Computed values

formula  space group  system  theory  remark  result
Si-Si bond cleavage in SiH(SiH3)2-SiH3 (a cluster model of silicon) by H3PO4 in aqueous solution  -  3 additional explicit water molecules, 1 M etchant, direct pathway without adduct formation  PBE0-D3(BJ)/SMD//B3LYP-D4  this method missed its lab check; the change with temperature is unreliable  log10 of the Eyring rate constant per bond (s⁻¹) at 80 °C and 1 M etchant -10.5; log10 of the Eyring rate constant per bond (s⁻¹) at 160 °C and 1 M etchant -8.1
H-covered Si(001)-(2×1) with unrebonded SB step edges, apart from the reacting sites  -  reaction CH3* + H* → CH4(g) (recombinative desorption) at two neighbouring atoms of a step's edge (Si-CH3 and Ge-H), periodic surface cell, 4.73 nm²  r²SCAN+rVV10  a state with two lone dangling bonds may have a lower, spin-polarized form; its electronic state is in doubt  ΔZPE of reaction (to separated products) 0.01 eV
hydroxylated wurtzite ZnO(0001) (5.6 bridging OH/nm²)  -  C atom (in C3H9Si; bonded to 3 H and Si; one of 3 alike) of the adsorbed product of the step O-H* + SiMe3(NMe2) → O-SiMe3* + HNMe2, adsorbate coverage of 0.92 per nm²  r²SCAN on r²SCAN+rVV10 geometries  the slab has an unscreened polarization field; the product may have lower forms  Bader charge on C in the ground state -0.76 e; C Bader charge (core-hole state, incl. hole charge) -1.38 e; Bader electrons gained by the adsorbate upon core-hole creation (overestimates the charge transfer) 0.12; initial-state ΔBE(C 1s) range across like atoms (max − min) 0.05 eV
wurtzite GaN co-doped with Zn (4.17% of cation sites) and Ti (4.17% of cation sites)  -  relaxed lattice parameters and positions (zero stress), one Ga44Zn2Ti2N48 SQS, no configurational averaging  r²SCAN+rVV10  not checked against measurements  clamped static relative permittivity perpendicular to the c axis 9.95; clamped static relative permittivity along the c axis 11.17
bare W(110) versus amorphous Si3N4 with 4.3 NH2 and 4.3 NH per nm²  -  initial uptake of MoCl5 after the inhibitor p-toluidine (100 Pa; a full layer wherever it stays), precursor at 10 Pa  transition-state theory on optB88-vdW//r²SCAN+rVV10 (no better than guessing on published processes)  r2SCAN+rVV10 missed its lab check on sticking probabilities; first steps on ideal surfaces, not a film's selectivity; one patch of a glass that a learned potential made; the slab has a lower form; this approach missed its lab check on selectivity; uptake on Si3N4 may be too high; uptake on W(110) may be too high  log10(R_W(110)/R_Si3N4) for uptake at 250 °C 0.0; log10(R_W(110)/R_Si3N4) for uptake at 400 °C 0.0
CHF3 adsorbed on Si(100)-(2×1), with one Cl on each dimer atom  -  coverage 0.85 per nm², intact  r²SCAN+rVV10  not checked against measurements  adsorption energy, defined as E(adsorbate/surface) − E(surface) − E(free adsorbate) -0.20 eV
amorphous InGaZnO4  -  O atom (bonded to 3 In and 1 Ga; 3.56 Å from the defect) at an O vacancy holding one H (charge -1; as H on metal; the missing O was bonded to 1 In, 1 Ga and 1 Zn; nearest metals In at 1.5 Å, Ga at 1.6 Å, Ga at 2.6 Å, Ga at 3.5 Å and Ga at 3.6 Å)  HSE06 on r²SCAN geometries  such values missed their lab check; a learned potential made the glass; the structure isn't a minimum in HSE06; metals trap two of the electrons, and in HSE06 such forms are almost never as stable as charge +1  ¹⁷O C_Q -2.39 MHz
amorphous indium gallium zinc oxide with an atomic ratio of In:Ga:Zn = 1:1:4  -  Zn atom (bonded to 4 O; to 5 O without the defect; 2.40 Å from the defect) at interstitial H (charge +1; as a hydroxyl; nearest metals Zn at 2.4 Å, Zn at 2.4 Å, Zn at 2.5 Å, Zn at 2.7 Å and Zn at 2.8 Å)  LAK on r²SCAN geometries  such values missed their lab check; a learned potential made the glass  ⁶⁷Zn NQCC (C_Q) -14.9 MHz
manganese at the Σ13 (320)[001] symmetric tilt boundary of face-centered cubic Cu  -  1 solute atom per 0.69 nm²  RPBE  only its sign in r2SCAN was checked against measurements  free-surface minus interface segregation energy per solute atom (Rice-Wang, negative = embrittling), with the most stable site on either fracture surface 0.33 eV
atomic Cl adsorbed on bare cubic TaN(100), distorted  -  0.65 adsorbates per nm²  r²SCAN+rVV10  this method missed its lab check; the thin slab distorts; the surface is metastable, as it has a lower form  adsorption energy, defined as E(adsorbate/surface) − E(surface) − E(free adsorbate) -4.56 eV; adsorption energy relative to ½ Cl2 -3.26 eV
gas-phase reaction ZrCl3(NEtMe) → ZrHCl3 + MeN=CHMe  -  -  CCSD(T)//PBE0-D3(BJ)  not checked against measurements; the saddle lies below the separated products  ΔH^‡(298 K), single step 170.0 kJ/mol
bond-switching model of amorphous SiO2 at normal density  -  reaction Si-O + NH3 → Si-NH2 + H-O of one molecule with one Si-O bond, local geometry of one site selected for a low transition state: Si–O 1.63 Å, Si–O–Si 133°, 4 O nearest neighbours at the attacked Si, 2 Si at the leaving O  r²SCAN on r²SCAN+rVV10 geometries  the same calculation in r2SCAN+rVV10 missed its lab check on reaction energies; the glass is a bond-switching model  energy of reaction from the separated gas molecule and glass, negative when energetically favored 0.17 eV
clean W(110) surface  -  reaction C2H5S* → C2H5* + S* at a full inhibitor layer of ethanethiol (bound by EtSH → C2H5S* + ½ H2; 6.1 per nm²), simulation cell cross-section 1.48 nm²  r²SCAN+rVV10  this method missed its lab check on layers' densities and losses; other bonds change too; the products may lie far above their lowest places  heat of reaction at the DFT energy level (ΔE), to adsorbed products -0.42 eV
hydroxyl-covered monoclinic HfO2(001) with a bridging OH density of 7.6 × 10¹⁴ cm⁻²  -  N atom (in C6H18HfN3; bonded to 2 C and Hf, and to Hf of the surface) of the adsorbed product of the step O-H* + Hf(NMe2)4 → O-Hf(NMe2)3* + HNMe2, adsorbate coverage of 0.95 per nm²  r²SCAN on r²SCAN+rVV10 geometries  the product may have lower forms  Bader charge on N in the ground state -1.29 e; N Bader charge (core-hole state, incl. hole charge) -1.21 e; Bader electrons gained by the adsorbate upon core-hole creation (overestimates the charge transfer) 0.20
amorphous indium gallium zinc oxide with an atomic ratio of In:Ga:Zn = 2:1:2  -  O atom (neighbours In at 2.08 Å (which has 5 O), In at 2.11 Å (5 O), In at 2.11 Å (6 O)), quenched, defect-free, sample ID 2, 1 eV broadening applied, energy calibrant: measured ZnO peak  r²SCAN with a full core hole  such values missed their lab check; a learned potential made the glass  oxygen K-edge photoabsorption onset (defined by σ reaching 0.25 Mb) 531.23 eV; O K-edge absorption centroid position in the 528–548 eV window 538.24 eV; energy of the 1st of 2 peaks in the oxygen K-edge X-ray absorption spectrum 533.2 eV; energy position of oxygen K-edge XANES peak 2 of 2 539.8 eV
ionizing electron–TaF3(NH2) collision producing TaF3 + NH2⁺ + 2e in the gas phase  -  -  CCSD(T)//ωB97X-D3(BJ)  not checked against measurements  thermochemical threshold E_th(0 K) 14.73 eV
anatase-type TiO2 with Ti-site co-doping by 1 In and 1 Ta per 8 formula units  -  most stable configuration found, cell and ions fully relaxed, P-42m symmetry, ideal anatase axes (a ≤ b)  r²SCAN+rVV10  not checked against measurements; functionals disagree on whether it's polar; its symmetry isn't settled; includes local shifts around the defects  formal-charge ionic polarization 0.0 μC cm⁻²
wurtzite AlN  P63mc  Ge on Al's site, charge 0, spin 1/2, about Cs symmetry, nucleus: Al with 4 N at 1.86 to 1.89 Å, 3.2 Å from the atom with the most spin  DFT-HSE06  this charge is never the stable one  e²qQ/h of ²⁷Al 1.71 MHz; asymmetry parameter of the electric-field-gradient (EFG) tensor 0.74; integrated spin magnetization in the atom's Voronoi volume 0.015 electrons; l = 0 projected spin population in the atom's PAW sphere 0.002 electrons; N_p↑ − N_p↓ in the atom's PAW sphere 0.004 electrons; integrated d spin density inside the atomic PAW sphere 0.002 electrons
BAs  #216  intrinsic stacking fault (ISF) on (111), electron concentration 2×10²⁰ cm⁻³  LDA on r²SCAN geometries  not checked against measurements  planar fault energy 35.0 mJ/m²
Br–Kr pair (neutral atoms, isolated)  -  minimum-energy electronic state among those found  scalar-relativistic r²SCAN  -  energy of the HOMO with the atoms 0.7 Å apart -3.43 eV; energy of the HOMO with the atoms 0.8 Å apart -2.75 eV; energy of the HOMO with the atoms 0.9 Å apart -2.13 eV; energy of the HOMO with the atoms 1 Å apart -1.57 eV; energy of the HOMO with the atoms 1.1 Å apart -2.32 eV; energy of the HOMO with the atoms 1.2 Å apart -2.25 eV
the Σ29 (730)[001] symmetric tilt grain boundary in bcc Mo  -  -  DFT-PBEsol  the same calculation in r2SCAN missed its lab check  excess energy of the grain boundary per unit area 2.203 J m-2
Ge(111) with a monolayer of Cl in on-top sites (one per top-layer Ge)  -  recoil ejection of Cl from the surface, momentum imparted along the outward normal to the topmost atom, Cl, held to the surface by 1 Cl-Ge bond, 1.25 nm² surface cell at 0 K  RPBE on r²SCAN geometries  the same calculation in r2SCAN missed its lab check on differences between elements' cohesive energies  frozen-geometry removal energy E_rem of neutral Cl 3.17 eV
wurtzite AlN co-doped with In (4.17% of cation sites) and Gd (4.17% of cation sites)  -  fully relaxed, single Al44In2Gd2N48 SQS, single domain  r²SCAN+rVV10  not checked against measurements  elastic constant C11 368 GPa; elastic constant C12 139 GPa; elastic constant C13 111 GPa; elastic constant C33 353 GPa; elastic constant C44 109 GPa
LiPd  #187  monocrystalline with (10-10) top facet, current flow in the plane of that facet and normal to [-12-10], zero surface specularity  r²SCAN + a Boltzmann size-effect model  not checked against measurements; its bulk resistivity comes from a calculation that missed its lab check  film resistivity ρ at t = 5 nm, T = 295 K 40.7 micro-ohm cm; film resistivity ρ at t = 10 nm, T = 295 K 26.3 micro-ohm cm; film resistivity ρ at t = 20 nm, T = 295 K 18.0 micro-ohm cm
CoSi2  #225  freestanding 1.53 nm (111) film, slab of 15 atomic planes cleaved to leave Si 0.77 Å above the underlying Co plane on each face, conduction along [10-1] at 300 K  PBEsol on rescaled r²SCAN geometries  not checked against measurements  ballistic conductance per unit width 15.4 G₀/nm; G_ballistic/A 0.776 ×10¹⁵ S/m²; ratio of ballistic conductance per cross-sectional area to that of the bulk 0.965; σ/σ_bulk (same constant τ) 0.794
gas-phase dissociative ionization e⁻ + Si(O)MeF → Si(O)Me⁺ + F + 2 e⁻  -  -  r²SCAN-D4//ωB97X-D3(BJ)  not checked against measurements  thermochemical threshold E_th(0 K) 14.56 eV
amorphous indium gallium zinc oxide with an atomic ratio of In:Ga:Zn = 5:1:3  -  In atom (bonded to 5 O at 2.08 to 2.37 Å), defect-free, melt-quenched sample 4  HSE06 on r²SCAN geometries  such values missed their lab check, which had only other elements; a learned potential made the glass  ¹¹⁵In quadrupolar coupling constant C_Q 168 MHz
oxidation of the Ge–Sn bond in the GeSn cluster model GeF3-SnH3 by H2O2 in aqueous solution  -  3 additional explicit water molecules, 1 M etchant, stepwise oxidation  ωB97M-V/SMD//B3LYP-D4  this method missed its lab check  Gibbs energy of activation at 25 °C taken as the largest increase from the reactants or any preceding minimum on or off the reaction path 95.8 kJ/mol; log10 of the Eyring rate constant per bond (s⁻¹) at 25 °C and 1 M etchant -4.0; decimal logarithm of the second-order Eyring rate coefficient per bond in dm³ mol⁻¹ s⁻¹ at 25 °C and infinite dilution -4.0
bare α-Al2O3(0001)  -  Si atom (in C3H9Si; bonded to 3 C, and to O of the surface) of the adsorbed product of the step SiMe3(NMe2) → SiMe3* + NMe2*, coverage 0.73 per nm²  PBEsol ΔSCF on r²SCAN+rVV10 geometries  not checked against measurements; the product may have lower forms  Si 2p3/2 CLS (reference: Si bonded to N and 3 C in SiMe3(NMe2) vapor) -0.49 eV
gas-phase abstraction Cu(iPr-amd) + CH3 → Cu(CH3CH(CH2)NC(CH3)NCH(CH3)CH3) + CH4  -  iPr-amd: N,N'-diisopropylacetamidinate  ωB97M-V//ωB97X-D3(BJ)  this method missed its lab check on activation energies  ΔH‡(298 K) relative to separated reactants on the doublet surface 37.3 kJ/mol
clean GaAs(001)-(2×4)β2  -  reaction GaCl3(g) → GaCl2* + Cl* (dissociative adsorption) at the two atoms of one dimer (bare As and bare As), for a top dimer in a 2.55 nm² periodic cell  r²SCAN+rVV10  -  R(Ga-As) in the transition-state geometry, new bond 2.37 Å; R(Cl-As) in the transition-state geometry, new bond 2.41 Å; transition-state interatomic distance of the Ga–Cl bond broken in the reaction 4.67 Å; lower bound on the magnitude of the imaginary frequency at the transition state 60 cm⁻¹
periodic bulk crystal of La2O3  P-3m1  etch reaction 1/2 La2O3(s) + 3 Hacac(g) → La(acac)3(g) + 1.5 H2O(g)  r²SCAN+rVV10  -  overall ΔE per removed atom -0.27 eV